First-principles data

ωB97X-D3(BJ) run on gaseous Sb(SiMe3), name: (trimethylsilyl)antimony finished: Hirshfeld charge on Sb = -0.03 e, Hirshfeld charge on the trimethylsilyl ligand = 0.03 e, net Hirshfeld spin population at the Sb site = 1.82, Hirshfeld spin population on the trimethylsilyl ligand = 0.18
ωB97X-D3(BJ) run on gaseous SbH2F⁺, doublet, rearranged, cation of: fluorodihydridoantimony finished: Hirshfeld charge on Sb = 0.96 e, Hirshfeld charge on each H atom = 0.10 e, Hirshfeld charge on F = -0.16 e, net Hirshfeld spin population at the Sb site = 0.90, Hirshfeld Nα − Nβ for each H atom = 0.01, net Hirshfeld spin population at the F site = 0.07
ωB97X-D3(BJ) run on gaseous SbH2(SiH3)⁺, doublet, cation of: dihydrido(silyl)antimony finished: Hirshfeld charge on Sb = 0.56 e, q_Hirshfeld of each terminal H on the central Sb = 0.04 e, summed Hirshfeld charge of the atoms in the silyl ligand = 0.36 e, net Hirshfeld spin population at the Sb site = 0.82, Hirshfeld spin population ρ_spin of each single-atom H substituent on the central Sb = 0.03, Hirshfeld spin population on the SiH₃ ligand = 0.12
ωB97X-D3(BJ) run on gaseous SbMe, name: methylantimony finished: Hirshfeld charge on Sb = 0.10 e, Hirshfeld (stockholder) charge of the coordinated methyl group = -0.10 e, net Hirshfeld spin population at the Sb site = 1.88, Hirshfeld spin population on the methyl ligand = 0.12
ωB97X-D3(BJ) run on gaseous SbH2(NHMe), name: dihydrido(methylamido)antimony finished: Hirshfeld charge on Sb = 0.28 e, q_min (Hirshfeld, one terminal H on central Sb) = -0.07 e, most positive Hirshfeld partial charge on a single terminal H at the Sb centre = -0.06 e, Hirshfeld charge on the methylamido ligand = -0.15 e
ωB97X-D3(BJ) run on gaseous SbF, name: antimony monofluoride finished: Hirshfeld charge on Sb = 0.27 e, Hirshfeld charge on F = -0.27 e, net Hirshfeld spin population at the Sb site = 1.89, net Hirshfeld spin population at the F site = 0.11